Computed values

r2SCAN run on InSc6N7 in No. 12, neutral missing scandium atom (site 1 of 3), 28-atom cell, from the pure elements (remark: doubtful: it includes the strain energy of another functional's geometry) finished: defect formation energy = 10.13 eV
PBE+D3(BJ) run on 3C-silicon carbide in No. 216, neutral missing carbon atom, 54-atom cell, Si-rich (remark: doubtful: it includes the strain energy of another functional's geometry) finished: defect formation energy = 4.21 eV
WC run on Si7CGe6 in No. 160, neutral missing silicon atom (site 3 of 7), 42-atom cell, from the pure elements (remark: doubtful: it includes the strain energy of another functional's geometry) finished: defect formation energy = 0.61 eV
MACE-MPA-0 (machine-learned potential) run on GeSi2N4 in No. 6, neutral missing germanium atom (site 1 of 2), 28-atom cell, from the pure elements finished: defect formation energy = 8.97 eV